Within SOGGA, BaCaCo2O8 (C2, #5) is found to have a DOS near EF (about ±0.4 eV) of 0.432 states/eV per atom, a spin polarisation near the Fermi level of -77.76 % and a largest on-site spin moment of 0.665 Bohr magnetons.

Within BEEF-vdW, Al7Nb2Ni2Ta (Cm, #8) ([010] axis strained uniaxially by +1.5%) is found to have a DOS near EF (about ±0.4 eV) of 0.634 states/eV per atom, an E_strain of 2.434 meV per atom and a σ (uniaxial, tension positive) of 3.511 GPa.

In2Pb3S3Te3 (R3m, #160) was studied in rVV10, where its DOS near EF (about ±0.4 eV) equals 0.352 states/eV per atom.

Within PBEsol, Ga8Si3GeO4 (C2) (+3% biaxial strain in the (100) plane) is found to have a DOS near EF (about ±0.4 eV) of 0.103 states/eV per atom, an E_strain of 13.71 meV per atom and a mean biaxial stress (tension positive) of 4.150 GPa.

Al3Ga2O8 (C2/m, #12) was studied in r2SCAN, where its DOS near EF (about ±0.4 eV) equals 0.383 states/eV per atom.

Within HSE06, Sb3Se4 (P6_3/m, #176) is found to have a DOS near EF (about ±0.4 eV) of 0.384 states/eV per atom.

Sc2Fe2Ge3 (Cmcm) was studied in r2SCAN+rVV10, where its DOS near EF (about ±0.4 eV) equals 0.553 states/eV per atom, its spin polarisation near the Fermi level equals -29.34 % and its largest on-site spin moment equals 2.656 Bohr magnetons.

Within rev-vdW-DF2, Mo3Se8V (Imm2, #44) is found to have a DOS near EF (about ±0.4 eV) of 0.370 states/eV per atom.

Fe5Ni7 (Cmmm, #65) was studied in r2SCAN, where its DOS near EF (about ±0.4 eV) equals 0.825 states/eV per atom, its spin polarisation near the Fermi level equals -65.29 %, its GH equals 63.22 GPa, its modulus of elasticity (Hill average) equals 171.4 GPa, its largest on-site spin moment equals 3.054 Bohr magnetons and its Poisson's ratio from the Hill-averaged bulk and shear moduli equals 0.356.

Ba6N6ORe2 (R-3, #148) (biaxially strained by +1.6% in the (0001) plane) was studied in r2SCAN, where its DOS near EF (about ±0.4 eV) equals 0.491 states/eV per atom, its spin polarisation near the Fermi level equals -12.67 % and its largest on-site spin moment equals 0.036 Bohr magnetons.

Within rSCAN, AgAuS8V4 (Cm, #8) is found to have a DOS near EF (about ±0.4 eV) of 0.579 states/eV per atom.

Mo2Se8TaW (P3m1, #156) was studied in vdW-DF2, where its DOS near EF (about ±0.4 eV) equals 0.249 states/eV per atom.